According to HSEsol, tetragonal PbTiO3 (P4mm) has a calculated E_gap of 2.95 eV. At the DFT (PBE) level, SnCd3O4 (P3m1) shows a calculated E_gap of 0.00 eV. At the DFT (PBEsol) level, Nb2ZrO6 (Immm) (-0.75% biaxial strain in the (001) plane) shows a calculated E_gap of 0.00 eV. According to hybrid DFT (HSE06), AlScO3 (Pm-3m) has a calculated E_gap of 2.82 eV. According to HSE06@PBE, AlB4N3As2 (Cm) has a calculated E_gap of 1.22 eV. According to HSE06@PBE, ordered GaSe0.75S0.25 (P3m1) has a calculated E_gap of 1.63 eV. According to DFT (r2SCAN), Ti8Al4CN3 (P2/m) has a calculated E_gap of 0.00 eV. According to optB88-vdW, W2Mo2SeTe7 (Pm) (+2% biaxial strain in the (001) plane) has a calculated E_gap of 0.00 eV. Experimentally, unstrained LaAlO3 (perovskite, R-3c) has a band gap of 5.6 eV. At the DFT (PBE) level, rhombohedral perovskite LaAlO3 (+3% uniaxial strain along [0001]) shows a calculated E_gap of 3.96 eV. According to PBE0, Sc4In3AlN8 (Pm) has a calculated E_gap of 2.98 eV. At the DFT (PBE) level, Nb5Cu4Si4 (I4/m) (+1% biaxial strain in the (001) plane) shows a calculated E_gap of 0.00 eV. At the DFT (PBEsol) level, WReTe4 (P-6m2) (at 0.5 GPa) shows a calculated E_gap of 0.00 eV. According to r²SCAN+D4, CsCaH3 (Pm-3m) (+2% biaxial strain in the (111) plane, other dimensions held) has a calculated E_gap of 3.64 eV. At the DFT (PBEsol) level, ordered AlP0.75As0.25 (Cm) shows a calculated E_gap of 1.34 eV. At the HSE06@PBE level, PbGa2O4 (Ama2) shows a calculated E_gap of 4.73 eV. At the DFT (PBEsol) level, Pt2PdNiSi4 (Pm) (+3.6% shear strain between [100] and [010]) shows a calculated E_gap of 0.00 eV. According to B3LYP, ordered Al0.5Ga0.5N (R-3m) (on the lattice of ScGaN2) has a calculated E_gap of 2.62 eV. According to PBE0@PBE, YAl3N4 (Cmmm) has a calculated E_gap of 3.66 eV. At the LAK level, In4Ga2P3Sb3 (Cm) (-0.8% biaxial strain in the (001) plane) (remark: doubtful: the gap is so narrow that the bands may be crossed or inverted) shows a calculated E_gap of 0.14 eV. According to HSE06@PBE, GeSi3O8 (Cmmm) has a calculated E_gap of 5.57 eV. According to DFT (PBE), Fe4CoNi (Amm2) (+0.75% shear strain between [010] and [100]) has a calculated E_gap of 0.00 eV. Experimentally, MnF2 (P42/mnm) has a band gap of 9.0 eV (rutile). At the DFT (PBEsol) level, rutile MnF2 (P42/mnm) (remark: doubtful) shows a calculated E_gap of 1.91 eV. As measured, CoFe (phase not stated) has a band gap of 0 eV (metallic, no gap). At the PW91 level, α′-CoFe shows a calculated E_gap of 0.00 eV. According to PBE0@PBE, MgCdZn2S4 (P3m1) has a calculated E_gap of 3.48 eV.